DFT results

Formula & Space group & Case & Method & Result \\
\hline
TaNi₇ & Fm3̄m & +3% uniaxial strain along [110], other dimensions held & GGA-PBEsol & density of states within about 0.2 eV of the Fermi level 1.292 states/eV per atom; energy relative to the unstrained cell 10.75 meV/atom; uniaxial stress, positive in tension 9.989 GPa \\
Co₂NiAgAl₄ & Pmm2 & - & HISS & density of states within about 0.2 eV of the Fermi level 0.170 states/eV per atom; spin polarisation near the Fermi level -5.08 %; largest spin moment on one atom 1.598 μB \\